hydroxylated α-cristobalite SiO2(101) surface with a single-silanol density of 4.9 OH/nm², etch step (*NH)3SiF + HF(g) + NH3(g) → (*NH)2SiF2 + *NH2 + NH3(g) (HF breaking the Si-N back bond, with NH3 as the proton's relay; NH in place of three of the site's O neighbours), 1.63 nm² cell / r2SCAN+rVV10 (remark: not checked against measurements; a proton is already shared or passed in the adsorbed state) / coadsorption energy of the two molecules before reaction (negative = bound) -1.61 eV